DFT results

Crystal  Space group  Method  Result
CeNa$_5$Se$_4$  Immm  HSE  calculated min. direct gap 2.93 eV
LiCdIn2Br5  Cmc21  r²SCAN+rVV10  electron occupation of the 4d subshell per cadmium atom 10; Cd 4d-band center vs. VBM (occupied states) -8.74 eV; electron occupation of the 5s subshell per indium atom 1.9; In 5s-band center vs. VBM (occupied states) -2.75 eV; electron occupation of the 5p subshell per indium atom 0.9; electron occupation of the 4p subshell per bromine atom 5.5
Tl$_2$Co(H$_2$P$_2$O$_7$)$_2$·2H$_2$O  P$\bar{1}$  r²SCAN+U  average cobalt spin moment with its induced spin polarisation included 3 μB
B$_2$MgRu$_5$Ta$_2$  P4/mbm  r²SCAN  electric field gradient V$_{zz}$ at Mg -0.36 ×10²¹ V/m²; EFG asymmetry parameter η at the Mg site 0.00; absolute value of eQV_zz/h at the magnesium nucleus 1.71 MHz; highest NQR transition frequency for Mg 0.513 MHz; electric field gradient V$_{zz}$ at Ta 3.63 ×10²¹ V/m²; EFG asymmetry parameter η at the Ta site 0.90
Fe3GaSn2  P6/mmm  r²SCAN  maximum integrated spin magnetization within an atomic sphere 2.47 μB
CrF$_6$Rb$_2$Sn  C2/m  r²SCAN+U  volume 18 Å³/atom
AlAu$_2$CaGa  I$\bar{4}$m2  r²SCAN  ħω_p 6.16 eV; √⟨v_F²⟩ 8.00 ×10⁵ m/s; interconnect figure of merit ρλ 10.9 ×10⁻¹⁶ Ω m²; smallest intraband plasma frequency 5.25 eV; ħω_p (max) 6.57 eV; resistivity–mean free path product along the best axis 9.61 ×10⁻¹⁶ Ω m²
Al$_5$TaTi$_2$  I4/mmm  r²SCAN  G 83.0 GPa; elastic modulus 205 GPa; lateral contraction ratio ν 0.24; mass density 5.40 g cm⁻³; bulk modulus (K) 131 GPa; universal anisotropy factor A$_U$ 0.64
CuIrZr$_2$  P2$_1$/m  r²SCAN  volume 18 Å³/atom
Au$_3$CaGe  P4/nmm  r²SCAN  N(E$_F$) with SOC 0.42 per eV per atom
CsGdS$_3$Zn  Cmcm  r²SCAN+rVV10  average gadolinium spin moment with its induced spin polarisation included 7 μB
Ba$_3$Cr$_2$O$_7$  P$\bar{1}$  HSE  calculated min. direct gap 2.09 eV
InO$_4$Ru  P2$_1$/c  r²SCAN  elastic constant C$_{46}$ -44.8 GPa
Pd2PtAs  Cmcm  r²SCAN  L* 78; a* coordinate in CIELAB color space 1; yellowness (b*) 7; CIELAB chroma C* 7
La2Ir3Al5  Ibam  r²SCAN  N(E$_F$) with SOC 0.48 per eV per atom; spin-orbit-corrected cohesive energy E$_{coh}$ 5.36 eV/atom
HfNi$_8$Y$_3$  R3m  r²SCAN  N(E$_F$) with SOC 0.57 per eV per atom; spin-orbit-corrected cohesive energy E$_{coh}$ 4.93 eV/atom